Computed values

## polar-oriented GaN with SiO2 overlayers, Si atom (bonded to 4 O at 1.58 to 1.66 Å; 4.4 Å from the defect's centre; 2.4 Å into the amorphous SiO2 from the interface at the N face (000-1) of GaN) at interstitial H (charge -1; 4.0 Å into the amorphous SiO2 from the interface at the N face (000-1) of GaN) in a stack
PBEsol ΔSCF on HSE06 geometries results
remark: atoms' shifts narrowly missed their lab check; one small model of the interface; atoms move off their sites; the frozen core made Si's shifts 12% too large in test molecules
final-state (screening) contribution to the Si 2p binding energy shift relative to the same atom in the defect-free structure: 0.01 eV

## Si3N4 on Si(001), N atom (bonded to 1 H at 1.02 Å and 2 Si at 1.71 to 1.76 Å; 3.2 Å from the defect's centre; 0.2 Å into the amorphous Si3N4 from the interface) at interstitial H (charge +1; 0.9 Å into the amorphous Si3N4 from the interface) in a stack
r2SCAN ΔSCF on HSE06 geometries results
remark: atoms' shifts narrowly missed their lab check; one small model of the interface; a bond of the stack has broken
N 1s core-level shift relative to the same atom in the defect-free structure: 2.45 eV

## three-coordinated Si defect (2 × Si, 1 × O neighbors) near the interface of Si(001) with HfO2, 0.4 Å into the Si from interface 1, the upper (001) face of Si against HfO2, total charge 0, reaction: Si-H + NH3 → Si-NH2 + H2
HISS + transition-state theory with a kT/h prefactor results
remark: one path at one site in one model; not checked against measurements
decadic logarithm of the forward rate constant in 1/s, corrected for zero-point energy, at 125 °C: -6.9
decadic logarithm of the forward rate constant in 1/s, corrected for zero-point energy, at 400 °C: 1.4

## zinc-blende ZnS(110), one H2S per outermost Zn, one in three present as SH + H, etch step *Zn + *SH + HF(g) + H2O(g) → *Zn-F + H2O(g) + H2S(g) (HF turning SH into H2S, with H2O as the proton's relay), surface area of 1.22 nm² per cell
rev-vdW-DF2//r2SCAN+rVV10 results
remark: not checked against measurements; a lower path may exist; the reference surface relaxed to a lower form
E_a from the adsorbed state: 1.06 eV
apparent activation barrier relative to the separated reactants: -0.03 eV

## corundum (Al2O3), carbon at the aluminum position (CAl), M_tot = 1 μ_B at q = -2, M_tot = 2 μ_B at q = -3
HSE06 results
remark: one charge is never the lowest (negative U); the spin is unsure; such values missed their lab check
spectral width of the emission at T = 0 K (h⁺ capture, initial q = -3): 0.71 eV

## polar Pca2₁ ZrO2 with cation-site fractions of 6.25% Ca and 6.25% W, 0 GPa, one Zr28Ca2W2O64 quasirandom supercell, lowest of the unconstrained ferroelectric switching paths found, 32 formula units
HSE06 on r2SCAN+rVV10 geometries results
remark: not checked against measurements
ferroelectric switching barrier: 5.7 meV per formula unit

## zincblende Si0.5Ge0.5 (space group F-43m), complex formed by phosphorus at the germanium position and fluorine at an interstitial site (P_Ge–F_i), an ordered alloy, charge 0, C3v symmetry, local vibrational mode: the 3rd highest of 5, mostly of atoms other than the defect's F and P, 2-fold degenerate
HSE06 at r2SCAN's lattice results
harmonic wavenumber for a supercell of 64 lattice sites with single-k-point sampling: 431 cm-1

## gallium-doped ZnTe (F-43m) with a dopant concentration of 2.8×10²⁰ atoms/cm³ (1.56% of the zinc replaced), periodic dopant array, charge state q = 0, cell fixed to the undoped r2SCAN+rVV10 lattice, no SOC
TASK on r2SCAN geometries results
remark: not checked against measurements
dopant-induced shift of the lowest split conduction-band-edge level in the minority spin channel: -0.416 eV
spectral weight of the lowest level of the split conduction band edge (minority spin): 16 %
energy of the second-lowest minority-spin CBM-derived level relative to the undoped CBM: 0.037 eV
spectral weight of the second-lowest-energy component of the split conduction band minimum in the minority-spin channel: 81 %

## α-cristobalite SiO2(101) surface with 4.9 single silanol groups per nm², band of the O-H stretch of hydrogen-bonded OH bonded to Si (2 modes per cell) at the reacting site before the step Hf-O-H* + AlMe3 → Hf-O-AlMe2* + CH4 (earlier: HfCl4 binds at O-H and loses Cl as HCl, then H2O replaces the grafted group's Cl with OH, releasing HCl (three times)), in-plane cell area of 1.6 nm²
rev-vdW-DF2 results
⟨d⟩ of the stretching bonds: 0.995 Å

## gas-phase abstraction Ni(Me-amd)2 + CH3 → Ni(CH3NC(CH3)NCH2)(Me-amd) + CH4, Me-amd: N,N'-dimethylacetamidinate
ωB97M-V//ωB97X-D3(BJ) results
remark: this method missed its lab check on transition metals' reaction enthalpies; spin-contaminated
molar reaction enthalpy Δ_rH at T = 298 K: -96.8 kJ/mol
ΔG_r at 1 bar and 100 °C: -99.1 kJ/mol
ΔG_r at 1 bar and 200 °C: -99.8 kJ/mol
ΔG_r at 1 bar and 300 °C: -100.5 kJ/mol
ΔG_r at 1 bar and 400 °C: -101.1 kJ/mol

## Si–N bond-breaking reaction between HF and SiF3-NHSiH3 (silicon nitride in the cluster approximation) under aqueous conditions, with 4 extra explicit water molecules and 1 M etchant, via an associative route
LC-ωPBE-D3(BJ)/SMD//B3LYP-D4 results
remark: this method missed its lab check; ωB97M-V's Si-N barriers are far below those from measured etch rates
maximum Gibbs energy rise from the reactants or any minimum to a later transition state at 25 °C: 48.9 kJ/mol
log10 of the pseudo-first-order Eyring rate constant per bond in s⁻¹ at 25 °C and 1 mol/L etchant: 4.2

## a-InGaZnO (In:Ga:Zn = 4:1:1), O atom (bonded to 4 In; 2.77 Å from the defect) at an O vacancy holding one H (charge +1; as H on metal; the missing O was bonded to 3 In and 1 Zn; nearest metals In at 2.2 Å, In at 2.3 Å, Zn at 2.5 Å, In at 2.6 Å and Ga at 3.3 Å)
r2SCAN results
remark: not checked against measurements; a learned potential made the glass; without the cell's charged background, about 0.2 eV higher per unit of positive charge; with the core hole its sign may differ
initial-state O 1s core-level shift (CLS) from the mean O binding energy in the defect-free film: 0.04 eV
O 1s binding energy shift without final-state effects, relative to the same atom in the absence of the defect: 0.20 eV

## amorphous Ga-Zn-O with Ga:Zn = 2:1, O atom (neighbours Ga at 1.83 Å (which has 4 O), Zn at 1.86 Å (4 O), Zn at 1.95 Å (4 O)), quenched structure 6, no defects, broadening of 1 eV, energy axis shifted so the ZnO peak matches experiment
LAK with a full core hole on r2SCAN geometries results
remark: such values missed their lab check; a learned potential made the glass
O K-edge absorption onset at a cross section of 0.25 Mb: 532.13 eV
O K-edge XAS centroid (528–548 eV): 538.78 eV
O K-edge NEXAFS peak position (1st of 3): 533.6 eV
O K-edge NEXAFS peak energy (2nd peak out of 3): 536.1 eV
O K-edge absorption peak energy (3rd of 3 peaks): 538.4 eV

## reaction [Ga(H2PO4)2(H2O)4]⁺ + H2PO4⁻ ⇌ [Ga(H2PO4)3(H2O)3] + H2O in water, ligand, in any protonation state: phosphate
ωB97M-V/SMD//B3LYP-D4 with 12 explicit outer waters results
remark: this method missed its lab check; the method's mean absolute error on like measurements is 2.5 log units
lg K for complex formation at 25 °C: 0.8
standard Gibbs energy of reaction (Δ_rG°) at 25 °C: -4.5 kJ/mol

## a-HfO2 with OH coverage of 6.7 nm⁻², P atom (in C4H10O3P; bonded to 3 O and C) of reacted BuPO3H2 (split into C4H10O3P (on Hf) and H (on O)), 0.42 nm⁻² coverage
PBEsol ΔSCF on r2SCAN+rVV10 geometries results
remark: its lab check passed, but had no case like this; one small patch, and a learned potential made the glass; other products may be lower
P 2p3/2 binding energy (referenced to the vacuum level of the adsorbate-free surface, calibrated to one measured line): 137.27 eV

## gaseous Co(MeCp)H, name: hydrido(methylcyclopentadienyl)cobalt
binary-encounter-Bethe (BEB) theory on G0W0 levels//ωB97X-D3(BJ) results
remark: not checked against measurements
σ_ion (total, electron impact, 10 eV): 0.409 Å²
σ_ion (total, electron impact, 12 eV): 1.29 Å²
σ_ion (total, electron impact, 15 eV): 3.05 Å²
σ_ion (total, electron impact, 20 eV): 6.68 Å²
σ_ion (total, electron impact, 30 eV): 12.1 Å²
σ_ion (total, electron impact, 50 eV): 16.8 Å²

## AlMe2(OiPr) adsorbed on fluorinated bixbyite In2O3(111), with 3.4 bridging F per nm², adsorbed without dissociation, 0.56/nm²
rev-vdW-DF2//r2SCAN+rVV10 results
remark: not checked against measurements; counts from the monomer, though the vapour can be largely dimers; at best metastable, as a reacted form is lower in r2SCAN+rVV10
E_slab+ads − E_slab − E_ads,free: -2.41 eV

## bare (10-10) facet of AlN, band of the antisymmetric C-H stretch of CH3 bonded to N (the highest in wavenumber of 3 such; one mode per cell) at the reacting site after the step Hf(NMe2)4 → Hf(NMe2)3* + NMe2*, in-plane cell area of 0.9 nm²
r2SCAN+rVV10 results
remark: the product may have lower forms
ν̃_harm: 3107 cm-1
anharmonic wavenumber estimated from a Morse potential: 2975 cm-1
harmonic vibrational frequency upon H-to-D isotopic substitution: 2300 cm-1

## gas-phase dissociative electron attachment e⁻ + Co(CO)2(NO)(NMe3) → Co(CO)2(NO)⁻ + NMe3
r2SCAN-D4//ωB97X-D3(BJ) results
remark: not checked against measurements
thermochemical threshold E_th(0 K): -0.76 eV

## a-InGaZnO (In:Ga:Zn = 1:4:1), O atom (bonded to 1 In, 2 Ga and 1 Zn; 3.06 Å from the defect) at interstitial H (charge +1; as a hydroxyl; nearest metals Ga at 2.4 Å, Ga at 2.4 Å, Zn at 2.4 Å, Ga at 2.8 Å and Zn at 3.1 Å)
HSE06 on r2SCAN geometries results
remark: such values missed their lab check; a learned potential made the glass
¹⁷O QCC (C_Q): 2.54 MHz

## protolytic elimination of HF from SiFI3 + HI to form SiI4 in the gas phase
CCSD(T)//ωB97X-D3(BJ) results
remark: the same calculation in ωB97M-V missed its lab check on activation energies; its basis overbinds saddles with such heavy atoms, so the barrier is probably too low
activation enthalpy ΔH‡ at 298 K for the singlet pathway from isolated reactants: 189.8 kJ/mol

## wurtzite GaN, complex formed by cadmium at the gallium position and magnesium at the gallium position (CdGa–MgGa), charge 0, spin 1, about Cs symmetry, nucleus: Ga with 4 N at 1.93 to 1.96 Å, 5.2 Å from the atom with the most spin
HSE06 results
remark: the isotropic part lacks core polarization
isotropic hyperfine parameter a(⁶⁹Ga): -42.4 MHz
anisotropic part (A∥ − a_iso)/2 of the ⁶⁹Ga hyperfine interaction: 0.93 MHz

## the reaction Rh(CH2CHCH2)3* → Rh(CH2CHCH2)2(CH2CHCH)* + H* on Rh(111) precovered with 1.9 CH2CHCH2 per nm², 1.57 nm² cell
optB88-vdW//rev-vdW-DF2 results
remark: the same calculation in rev-vdW-DF2 missed its lab check on clean surfaces' barriers; the barrier may be far too high, as the path may not begin at the reactant's lowest pose; any barrier to entering the layer is left out
transition-state energy relative to the gas-phase reactant: -0.50 eV

## reaction of aqueous HF with Si(SiH3)3-H (a cluster model of silicon) that breaks the Si-H bond, no added explicit waters, c(etchant) = 1 mol dm⁻³, adduct-free direct pathway
ωB97M-V/C-PCM//B3LYP-D4 results
remark: this method missed its lab check; the change with temperature is unreliable
log10 of the pseudo-first-order Eyring rate constant per bond in s⁻¹ at 80 °C and 1 mol/L etchant: -14.5

## RuAl (space group Pm-3m), C-N pair (interstitial C and interstitial N), isostructural with CsCl, 108 atomic sites per supercell
r2SCAN results
C–N distance in the lowest-energy configuration found: 4.21 Å

## pristine (110) face of NiAl, ordered monolayer of the thiol C4H10S (R-SH → RS* + ½ H2, R = butyl), areal density 3.46 nm⁻², 2-molecule supercell
rev-vdW-DF2 results
remark: this kind of calculation missed its lab check
film thickness from the topmost atom of the uncoated substrate to the topmost atom of the monolayer, ignoring hydrogen: 4.9 Å

## first-order saddle point of the gas-phase OAT reaction Pt(CH3)2(CO) + N2O -> PtO(CH3)2(CO) + N2, reaction path with 2S+1 = 1
ωB97X-D3(BJ) results
absolute frequency of the imaginary mode: 684 cm-1
q_Hirshfeld (first reactant fragment): 0.06 e

## amorphous In-Ga-O with In:Ga = 2:1, O atom (bonded to 3 In at 2.08 to 2.13 Å), pristine, quenched model 4
HSE06 on r2SCAN geometries results
remark: such values missed their lab check; a learned potential made the glass
¹⁷O QCC (C_Q): 3.54 MHz

## second transition state for Sn–O bond breaking in SnO wet etching by aqueous F⁻ (cluster model Sn(OH)-OSnOH), 3 further explicit waters, etchant at 1 mol/L, a path on which the metal first binds the new group; at this point: Sn-O breaks
ωB97M-V/SMD//B3LYP-D4 results
Wiberg bond index (WBI) for the Sn-O bond to the departing group: 0.06
q_IAO(central Sn): 1.11 e
q_IAO(leaving O): -0.94 e

## amorphous InGaZnO4 of low density (5.24 g/cm³), Zn atom (bonded to 4 O; to 5 O without the defect; 2.73 Å from the defect) at interstitial H (charge +1; as a hydroxyl; nearest metals Ga at 2.4 Å, In at 2.6 Å, Zn at 2.7 Å, Ga at 2.9 Å and Zn at 3.4 Å)
r2SCAN results
remark: such values missed their lab check; a learned potential made the glass
QCC C_Q for Zn-67: 14.5 MHz
asymmetry parameter η of the electric field gradient tensor: 0.89

## Si(100)-(2×1):H,NH2 with one of each on every dimer and all NH2 along the same edge of the row, C atom (bonded to 2 H, C and Ga; one of 3 alike) of intact adsorbed GaEt3, 0.85 nm⁻² coverage
r2SCAN ΔSCF on r2SCAN+rVV10 geometries results
remark: not checked against measurements
C 1s core-level shift vs. C bonded to 2 H, C and Ga in gas-phase GaEt3: -2.06 eV
initial-state part of the C 1s binding-energy shift relative to C bonded to 2 H, C and Ga in gaseous triethylgallium: -0.80 eV
final-state (screening) part of the C 1s shift (relative to C bonded to 2 H, C and Ga in gaseous GaEt3): -1.26 eV

## activated complex for fluorine diffusion into the silicon-terminated (011) face of IrSi, axes b < a < c, the most weakly bound atom of an adsorbed layer of 5.1 F atoms/nm² (4 per cell), with the others left on the surface, between its most stable site up to 2.15 Å deep and that 2.15 to 4.3 Å deep
rev-vdW-DF2 results
remark: a whole plane shifted sideways, so it may depend on the slab's size
Δz of F from the topmost clean-surface atoms (positive outward): -2.69 Å
nearest F–Si separation: 1.68 Å
distance from F to its nearest F neighbor in the adlayer: 5.25 Å
Bader charge on F: -0.86 e